compound & space group & case & method & remark & result \\
\hline
Y8CoIr3Pd2 & Pm & - & PET-OMat-S (machine-learned potential) & - & Voigt–Reuss–Hill shear modulus 30.61 GPa; modulus of elasticity (Hill average) 82.21 GPa; highest Γ-point phonon frequency of the simulation cell 205.3 cm-1; mixing energy relative to Y4Ir2Pd and Y4Co2Pd in the R-3m structure 0.429 meV per atom; Poisson's ratio from the Hill-averaged bulk and shear moduli 0.343; isotropic aggregate V_P 3.973 km/s \\
Hf2CN(110) & P4/nmm & 6.8-Å-thick slab & r²SCAN+SOC & - & theoretical band gap E_g 0.0 eV \\
CaTiN2 & Pmmn & Se substituting for N (6-fold site), 1 in 16 & DFT (PBEsol) & - & energy of substitution 0.5 eV \\
Cu4ZnAl3 & Pmma & neutral Zn on the Cu site (Zn_Cu) (site 2 of 2), 32-atom supercell, referenced to the pure elements & rMS-RPBEl & doubtful: it includes the strain energy of another functional's geometry & formation energy E_f 0.8 eV \\